First-principles data

K<sub>2</sub>B<sub>12</sub>H<sub>12</sub> (Fm-3) was studied in r2SCAN, where its square root of the per-axis mean-square displacement (MSD) of K at 0 K equals 0.072 Å, its square root of the per-axis mean-square displacement (MSD) of B at 0 K equals 0.068 Å and its square root of the per-axis mean-square displacement (MSD) of H at 0 K equals 0.140 Å.

CaYAgTe<sub>2</sub>Se (Cmcm) was studied in r2SCAN+rVV10, where its square root of the per-axis mean-square displacement (MSD) of Ag at 0 K equals 0.047 Å, its square root of the per-axis mean-square displacement (MSD) of Ca at 0 K equals 0.063 Å, its square root of the per-axis mean-square displacement (MSD) of Y at 0 K equals 0.042 Å, its square root of the per-axis mean-square displacement (MSD) of Te at 0 K equals 0.040 Å and its square root of the per-axis mean-square displacement (MSD) of Se at 0 K equals 0.044 Å.

CdZnCo<sub>2</sub>F<sub>8</sub> (Cmmm) was studied in r2SCAN+U, where its square root of the per-axis mean-square displacement (MSD) of Cd at 0 K equals 0.039 Å, its square root of the per-axis mean-square displacement (MSD) of Zn at 0 K equals 0.043 Å, its square root of the per-axis mean-square displacement (MSD) of Co at 0 K equals 0.042 Å and its square root of the per-axis mean-square displacement (MSD) of F at 0 K equals 0.066 Å.

Sr<sub>2</sub>Si<sub>5</sub>N<sub>8</sub> (Pmn2<sub>1</sub>) was studied in r2SCAN, where its square root of the per-axis mean-square displacement (MSD) of Sr at 0 K equals 0.042 Å, its square root of the per-axis mean-square displacement (MSD) of Si at 0 K equals 0.039 Å and its square root of the per-axis mean-square displacement (MSD) of N at 0 K equals 0.054 Å.